First-principles data

GW (G₀W₀@PBE) gives Ga$_{2}$IClBr$_{4}$ in P1, No. 1 a calculated band gap of 3.61 eV.
HSE12 gives Al$_{3}$CuCo$_{2}$Ca$_{3}$Sr$_{3}$ in Cm, No. 8 a volume of 30.4 Å³/atom.
r2SCAN meta-GGA predicts that Al$_{3}$PtLa$_{2}$CaGe$_{2}$ in Amm2, No. 38 has an electron-phonon coupling constant λ of 0.878 and an electrons' mean free path at 300 K of 2.733 nm.
GGA-PBEsol gives D019 Ir$_{3}$Mo (-0.75% biaxial strain in the (0001) plane) (remark: without LO-TO splitting) a top optical phonon of 223 cm-1.
PBEsol+D3 predicts that Cd3Te2Cl2 in I213 has an energy of formation of -0.70 eV/atom.
GGA-PBEsol predicts that intermetallic Cu$_{3}$Al$_{2}$ in I4/mmm, No. 139 has a density of states within about 0.2 eV of the Fermi level of 0.246 states/eV per atom, a Drude plasma energy (mean over directions) of 7.296 eV, a Drude plasma energy (in the basal plane) of 7.583 eV, a Drude plasma energy (along c) of 6.686 eV, a resistivity times mean free path, ρλ (mean over directions) of 9.792 10⁻¹⁶ Ω m² and a resistivity times mean free path, ρλ (in the basal plane) of 9.004 10⁻¹⁶ Ω m².
rSCAN predicts that Ca2SeTe in R3m has a calculated smallest direct gap of 2.699 eV.
PET-OMat-S+D3(BJ) (machine-learned potential) gives Mg$_{2}$Pb$_{2}$SnS$_{5}$ (magnesium lead tin sulfide) in R3m, No. 160 a volume of 21.9 Å³/atom.
BLYP gives FeIrSi$_{2}$ (iron iridium silicide) in P4/mmm, No. 123 (remark: doubtful: it includes the strain energy of another functional's geometry) an energy of formation of 0.03 eV/atom.
HISS+SOC gives GeSn$_{2}$Te$_{2}$Se in C2, No. 5 a calculated band gap of 0.41 eV.
r2SCAN+SOC gives intermetallic Ag$_{4}$AuSn in C2, No. 5 (-3.6% uniaxial strain along [001]) a calculated band gap of 0.00 eV.
HSE06 hybrid DFT predicts that ScSbSe in P4/nmm, No. 129 (+4.5% uniaxial strain along [001]) has a density of states within about 0.2 eV of the Fermi level of 0.350 states/eV per atom and a uniaxial stress, positive in tension of 3.850 GPa.
HSE06 hybrid DFT gives InGa$_{5}$As$_{6}$ (indium gallium arsenide) in P3m1, No. 156 a volume of 23.8 Å³/atom.
r2SCAN meta-GGA gives Al$_{2}$InNP$_{2}$ in I$\bar{4}$m2, No. 119 a hole mass (harmonic mean over directions) of 0.272 m_e.
MACE-MPA-0+D3(BJ) (machine-learned potential) predicts that CsPbAlCl$_{6}$ (cesium lead aluminum chloride) in P312, No. 149 has an elastic constant C44 of 7.91 GPa, a Poisson's ratio (Hill average) of 0.388, a longitudinal speed of sound in a polycrystal of 2.719 km/s, a transverse speed of sound in a polycrystal of 1.164 km/s and an elastic Debye temperature of 120.6 K.
DFT-LDA gives HfTa3Nb2C3 in P3m1 an energy of formation of -0.62 eV/atom.
GFN1-xTB (tight binding) predicts that Al3P2As in Imm2 has a lowest optical phonon at the zone centre (negative if imaginary) of 87.77 cm⁻¹.
HSE06 hybrid DFT gives TiMnRhGe (titanium manganese rhodium germanide) in F$\bar{4}$3m, No. 216 (-0.8% biaxial strain in the (001) plane) (remark: without LO-TO splitting) a top optical phonon of 292 cm-1.
GGA-PBEsol gives Zr$_{2}$AlN (zirconium aluminum nitride) in R3m, No. 160 a volume of 16.1 Å³/atom.
GGA-PBEsol predicts that intermetallic VPd in P4/mmm, No. 123 has an elastic constant C13 of 155.1 GPa, an elastic constant C33 of 360.1 GPa, an elastic constant C44 of 138.4 GPa, a Poisson's ratio (Hill average) of 0.291, a longitudinal speed of sound in a polycrystal of 6.194 km/s and a transverse speed of sound in a polycrystal of 3.361 km/s.
GW (G₀W₀@r2SCAN) predicts that Sc$_{2}$InAlN$_{4}$ (scandium indium aluminum nitride) in P2/m, No. 10 (+3.6% uniaxial strain along [100]) has a calculated band gap of 2.56 eV.
vdW-DF2 predicts that ordered SnS$_{0.4}$Te$_{0.6}$ in Cm, No. 8 (remark: doubtful: it relaxed to a cell whose proportions differ from the given one's by over 8%) has a lowest optical phonon at the zone centre (negative if imaginary) of 28.29 cm⁻¹.
GGA-PBEsol gives ZnGeN2 in I-42d (+1% biaxial strain in the (001) plane) a lowest optical phonon at the zone centre (negative if imaginary) of 165.8 cm⁻¹.
rSCAN predicts that intermetallic MoAl in Cmmm, No. 65 has a density of states within about 0.2 eV of the Fermi level of 0.540 states/eV per atom and a mean Fermi velocity of 6.913 10⁵ m/s.
WC gives intermetallic Zr$_{2}$Zn$_{2}$GaAl in P$\bar{6}$m2, No. 187 a density of states within about 0.2 eV of the Fermi level of 0.375 states/eV per atom.
r2SCAN meta-GGA predicts that Li$_{2}$Cs$_{2}$SeTe in P4mm, No. 99 has a volume of 32.2 Å³/atom.
r2SCAN meta-GGA gives Hg$_{4}$O$_{2}$TeS in Cm, No. 8 (remark: doubtful: the cell and its end members may not have kept one structure) an energy of mixing from Hg2OS and Hg2OTe in the Cm structure of 1.387 meV/atom.
r2SCAN+D4 predicts that Cs5AuO2Se in P4/mmm has an energy of formation of -1.18 eV/atom.
r2SCAN meta-GGA gives TiMnAu4 in C2/m (remark: without LO-TO splitting) a top optical phonon of 230 cm-1.
rev-vdW-DF2 predicts that CdSnSSe in P-6m2 has an energy of formation of -0.50 eV/atom.
TM predicts that CsCl-type GaRh has a density of states within about 0.2 eV of the Fermi level of 0.395 states/eV per atom and a mean Fermi velocity of 4.608 10⁵ m/s.
HSE06 hybrid DFT predicts that InCu in P63/mmc has a lowest optical phonon at the zone centre (negative if imaginary) of 91.83 cm⁻¹.